Simulation summary

InN (F-43m) was studied in DFT-PBE, where its G<sub>Hill</sub> equals 49.20 GPa, its Young's modulus (Voigt–Reuss–Hill average) equals 128.7 GPa, its VRH Poisson's ratio equals 0.308, its empirically estimated Vickers hardness equals 7.429 GPa, its longitudinal wave velocity of the polycrystalline aggregate equals 5.233 km/s and its transverse wave speed c<sub>T</sub> in a polycrystalline solid equals 2.757 km/s. As measured, InN (P63mc) has a Vickers hardness of 11.2 GPa. Within SevenNet-0 (machine-learned potential), AlIn<sub>5</sub>N<sub>3</sub>As<sub>3</sub> (Cm) is found to have a G<sub>Hill</sub> of 15.73 GPa and a Young's modulus (Voigt–Reuss–Hill average) of 43.44 GPa. Mg<sub>6</sub>S<sub>3</sub>Te<sub>2</sub>Se (P31m) was studied in DFT-PBE, where its G<sub>Hill</sub> equals 15.74 GPa, its Young's modulus (Voigt–Reuss–Hill average) equals 42.18 GPa, its elastic modulus C<sub>11</sub> equals 67.07 GPa, its elastic modulus C<sub>12</sub> equals 35.31 GPa and its elastic modulus C<sub>13</sub> equals 30.48 GPa. ZnSn<sub>3</sub>O<sub>4</sub> (Pm-3m) was studied in SevenNet-l3i5 (machine-learned potential), where its G<sub>Hill</sub> equals 22.16 GPa, its Young's modulus (Voigt–Reuss–Hill average) equals 63.05 GPa, its elastic modulus C<sub>11</sub> equals 174.0 GPa, its elastic modulus C<sub>12</sub> equals 117.4 GPa and its elastic modulus C<sub>44</sub> equals 18.78 GPa. PdRuGe<sub>2</sub> (P2<sub>1</sub>) was studied in MACE-MPA-0 (machine-learned potential), where its G<sub>Hill</sub> equals 53.68 GPa and its Young's modulus (Voigt–Reuss–Hill average) equals 140.7 GPa. CuAu-ordered InGaSb2 (P-4m2) was studied in DFT-PBE (remark: doubtful), where its G<sub>Hill</sub> equals 21.44 GPa, its Young's modulus (Voigt–Reuss–Hill average) equals 54.63 GPa, its elastic modulus C<sub>11</sub> equals 69.46 GPa, its elastic modulus C<sub>12</sub> equals 21.25 GPa, its elastic modulus C<sub>13</sub> equals 29.48 GPa and its elastic modulus C<sub>33</sub> equals 62.79 GPa. Within PET-OMat-S (machine-learned potential), TaAs (Fm-3m) is found to have a G<sub>Hill</sub> of 45.73 GPa, a Young's modulus (Voigt–Reuss–Hill average) of 124.8 GPa, a total-energy difference E − E_I41md of 569.5 meV atom⁻¹ and a VRH Poisson's ratio of 0.364. Within rigid-ion Morse (force field), TiZr<sub>2</sub>SiO<sub>8</sub> (I-4) is found to have a G<sub>Hill</sub> of 104.3 GPa, a Young's modulus (Voigt–Reuss–Hill average) of 274.4 GPa, an elastic modulus C<sub>11</sub> of 451.7 GPa, an elastic modulus C<sub>12</sub> of 222.4 GPa, an elastic modulus C<sub>13</sub> of 130.4 GPa and an elastic modulus C<sub>33</sub> of 383.5 GPa. NiPdCoFe (P4mm) was studied in EAM (force field), where its G<sub>Hill</sub> equals 47.17 GPa, its Young's modulus (Voigt–Reuss–Hill average) equals 129.4 GPa, its elastic modulus C<sub>11</sub> equals 177.8 GPa, its elastic modulus C<sub>12</sub> equals 159.4 GPa, its elastic modulus C<sub>13</sub> equals 158.8 GPa and its elastic modulus C<sub>33</sub> equals 202.8 GPa. Within PET-MAD-S 1.6 (machine-learned potential), ScInN2 (C2/m) is found to have a G<sub>Hill</sub> of 120.4 GPa and a Young's modulus (Voigt–Reuss–Hill average) of 299.3 GPa. Within PET-OMat-S (machine-learned potential), HfZrCrN3 (P3m1) is found to have a G<sub>Hill</sub> of 136.0 GPa, a Young's modulus (Voigt–Reuss–Hill average) of 337.5 GPa, an elastic modulus C<sub>11</sub> of 432.8 GPa, an elastic modulus C<sub>12</sub> of 133.7 GPa, an elastic modulus C<sub>13</sub> of 141.5 GPa and an elastic modulus C<sub>33</sub> of 287.6 GPa. InGaAsBi (Pmm2) (using the InGaAsSb cell parameters) was studied in PET-OMAD-S (machine-learned potential), where its G<sub>Hill</sub> equals 17.85 GPa and its Young's modulus (Voigt–Reuss–Hill average) equals 48.47 GPa.